Computed values

[BLYP] ordered Mg₀.₅Zn₀.₅In₂O₄ (F4̄3m): conduction-band effective mass = 0.18 m_e
[LDA] Pb3ZrTi2O9 (Cm): conduction-band effective mass = 0.79 m_e
[PBEsol] ScZnAlC₂ (P4̄m2): conduction-band effective mass = 0.47 m_e
[PBEsol] SnHf3O8 (Immm), on the lattice of SnGe3O8: conduction-band effective mass = 0.61 m_e
[PBEsol] LuYSc₂O₆ (Imm2): conduction-band effective mass = 0.58 m_e
[PBE] Li₂CaTa₂O₇ (I4/mmm), on the lattice of Li2SrTa2O7: conduction-band effective mass = 0.44 m_e
[PBE] chalcopyrite ZnSiP2 (I-42d): conduction-band effective mass = 0.35 m_e [measured: electron mass = 0.11 m_e]
[PBEsol] TiSiC₂ (R3m), +0.8% uniaxial strain along [0001] (remark: doubtful): conduction-band effective mass = 0.77 m_e
[r2SCAN] SrBi₂Ta₂O₉ (I4/mmm), at 6 GPa: conduction-band effective mass = 0.44 m_e
[PW91] TiNiGe half-Heusler: conduction-band effective mass = 0.86 m_e
[PBEsol] Ca₃F₂Br₄ (I4/mmm): conduction-band effective mass = 0.55 m_e
[GFN1-xTB (tight binding)] AgCl (P6₃mc): conduction-band effective mass = 0.90 m_e [measured: AgCl (Fm-3m): electron mass = 0.43 m_e (polaron mass, cyclotron resonance)]